Calculated properties

thermal ALD of ruthenium on (10-11)-oriented ruthenium by sequential exposure to Ru(acac)2(CO)2 and O3, doses: 10 Pa for 2 s then 100 Pa for 10 s, with 5 s purges, acac: acetylacetonate by a mean-field microkinetic model on rev-vdW-DF2 (worse than guessing on published processes) (remark: this model missed its lab check; the precursor already loosens a ligand as it lands; the model has no sink for the precursor's carbon, so any that stays limits growth; saturation is unsure, as dense layers rebuild the surface; no growth of Ru, with solid RuO2 favoured; that may be false, as this functional puts deposition too far uphill) -> net Ru growth per cycle at 100 °C 0.00 atoms/nm²